We ran r2SCAN on substitutional Mg on the Al sublattice at the Σ5 (310)/[001] STGB in θ-CuAl2 (site of lowest segregation energy, one solute atom per 0.91 nm²) and found that its shortest Mg-Al distance from the solute is 2.76 Å, its shortest Mg-Cu distance from the solute is 2.89 Å, its Bader charge of the Mg solute is 1.57 e and its Voronoi volume of the Mg solute is 18.1 Å³.